Calculated properties

With TM, we obtain for a Ti2NbZn(100) slab (No. 139) (5.9-Å-thick slab) (remark: doubtful: it includes the strain energy of another functional's geometry) a surface energy σ of 2.27 J m⁻². Calculations on a Hf6Fe5Ni(001) slab (No. 71) (13.2-Å-thick slab) with HSE06 (remark: doubtful: it includes the strain energy of another functional's geometry) yield a surface energy σ of 2.71 J m⁻².